First-principles data

formula & space group & theory & result \\
\hline
Br$_2$ClRb & R3m & r²SCAN+rVV10 & rubidium 4p occupation number per atom 6.0; occupied Rb 4p band center relative to the valence band maximum -9.39 eV; bromine 4p occupation number per atom 5.2; occupied Br 4p band center relative to the valence band maximum -1.81 eV; chlorine 3p occupation number per atom 5.5; occupied Cl 3p band center relative to the valence band maximum -1.65 eV \\
NaAgRuCl6 & P-31c & DFT (r2SCAN) & minimum ruthenium–chlorine bond distance d$_{min}$ 2.35 angstrom; minimum sodium–chlorine bond distance d$_{min}$ 2.72 angstrom; minimum silver–chlorine bond distance d$_{min}$ 2.74 angstrom \\
Cu$_5$FeO$_8$ & F-43m & r²SCAN+U & 11 component of the elastic stiffness tensor in Voigt notation 254 GPa; 12 component of the elastic stiffness tensor in Voigt notation 158 GPa; 44 component of the elastic stiffness tensor in Voigt notation 76.4 GPa \\
Au$_4$CaSn$_5$ & Immm & DFT (r2SCAN) & minimum gold–tin bond distance d$_{min}$ 2.69 angstrom; minimum calcium–gold bond distance d$_{min}$ 3.14 angstrom \\
BF$_6$HRb$_2$ & Cm & DFT (r2SCAN) & principal EFG component V$_{zz}$ at the Rb site 3.54 ×10²¹ V/m²; asymmetry parameter of the electric field gradient at Rb 0.60; abs(C$_Q$) for Rb 11.4 MHz; maximum rubidium nuclear quadrupole resonance (NQR) frequency 6.05 MHz; principal EFG component V$_{zz}$ at the B site 0.22 ×10²¹ V/m²; asymmetry parameter of the electric field gradient at B 0.49 \\
CaYCuAs2 & P63mc & DFT (r2SCAN) & interband contribution to ε$_2$ at 3 eV 8.6; interband contribution to ε$_2$ at 5 eV 7.7 \\
Mo$_3$Ta$_2$V$_2$ & C2/m & DFT (r2SCAN) & D(E$_F$) 0.82 per eV per atom \\
Cr$_2$O$_{12}$Se$_4$Sr & P2/m & hybrid DFT (HSE06) & computed band-gap energy 4.7 eV \\
HfNiSi$_3$ & Cmmm & DFT (r2SCAN) & ρλ along the worst axis 51.2 ×10⁻¹⁶ Ω m² \\
Cs3Ac3USe8 & R-3m & r²SCAN+rVV10 & magnetic moment per atom 0.0 Bohr magnetons per atom \\
LiO$_5$SiTa & C2/c & DFT (r2SCAN) & abs(C$_Q$) for Ta 937 MHz; maximum tantalum nuclear quadrupole resonance (NQR) frequency 192 MHz; principal EFG component V$_{zz}$ at the Si site -0.95 ×10²¹ V/m²; asymmetry parameter of the electric field gradient at Si 0.60 \\
Sr2AlSi3 & Imm2 & DFT (r2SCAN) & 11 component of the elastic stiffness tensor in Voigt notation 59.3 GPa; 12 component of the elastic stiffness tensor in Voigt notation 41.8 GPa; 13 component of the elastic stiffness tensor in Voigt notation 31.9 GPa; 22 component of the elastic stiffness tensor in Voigt notation 105 GPa; 23 component of the elastic stiffness tensor in Voigt notation 29.4 GPa; 33 component of the elastic stiffness tensor in Voigt notation 159 GPa \\